* (111)-oriented fcc Cu surface: DFT (PBE) γ_surf 1.3 J m-2 [measured: Cu (Fm-3m): mean surface energy = 1.65 J/m²]
* (103)-oriented LiBa2I5 surface (I4/mcm, tetragonal): r2SCAN+rVV10 (remark: perhaps lowered by a distortion) γ_surf 0.2 J m-2
* (010)-oriented GeOF2 surface (Cmcm, orthorhombic): r2SCAN+rVV10 γ_surf 0.2 J m-2
* (110)-oriented Heusler Ni2ZnGe surface, no spin: DFT (PBE) γ_surf 1.0 J m-2